crystal  system  method  remark  QCC C_Q for In-115 [MHz]
InGaZnO4 in the amorphous state  In atom (bonded to 5 O and 1 H; to 6 O without the defect; 2.03 Å from the defect) at an O vacancy holding one H (charge -1; as H on metal; the missing O was bonded to 2 In and 2 Zn; nearest metals Zn at 1.6 Å, Zn at 2.2 Å, In at 2.3 Å, In at 2.6 Å and Zn at 3.1 Å)  HSE06 on r2SCAN geometries  such values missed their lab check, which had only other elements; a learned potential made the glass; it may ionize in a larger cell; metals trap two of the electrons, and in HSE06 such forms are almost never as stable as charge +1; includes a lasting rearrangement of the glass  262
amorphous In-Ga-O with In:Ga = 2:1  In atom (bonded to 6 O at 2.12 to 2.24 Å), sample 2, generated by quenching, no defect introduced  HSE06 on r2SCAN geometries  such values missed their lab check, which had only other elements; a learned potential made the glass; the sign means little, as η is near 1  142
amorphous InGaZnO_x (In/Ga/Zn molar ratio 3/1/1)  In atom (bonded to 6 O; to 5 O without the defect; 2.70 Å from the defect) at interstitial H (charge -1; as a hydroxyl; nearest metals In at 2.7 Å, In at 2.8 Å, In at 2.9 Å, In at 3.0 Å and Zn at 3.1 Å)  HSE06 on r2SCAN geometries  such values missed their lab check, which had only other elements; a learned potential made the glass; metals trap two of the electrons, and in HSE06 such forms are almost never as stable as charge +1; includes a lasting rearrangement of the glass  207
amorphous In-Zn oxide (In:Zn = 1:2)  In atom (bonded to 6 O; to 5 O without the defect; 3.53 Å from the defect) at an O vacancy (charge +2; the missing O was bonded to 2 In and 2 Zn; nearest metals In at 2.2 Å, Zn at 2.3 Å, Zn at 2.4 Å, In at 2.6 Å and Zn at 3.4 Å)  HSE06 on r2SCAN geometries  such values missed their lab check, which had only other elements; a learned potential made the glass; includes a lasting rearrangement of the glass  244